{"compound": "BiSbSe3", "system": "atomically thin sheet, in-plane ε_xx = ε_yy = +2.4%", "method": "DFT (PBEsol)", "elastic strain energy [meV per atom]": 8.629, "mean normal membrane stress (tension positive) [N/m]": 1.968}
{"compound": "monoclinic WMo3N4", "space_group": "P2/m", "system": "+1.2% biaxial strain parallel to (010)", "method": "PET-OMAD-S (machine-learned potential)", "elastic strain energy [meV per atom]": 5.825, "average in-plane stress (tensile positive) [GPa]": 7.794}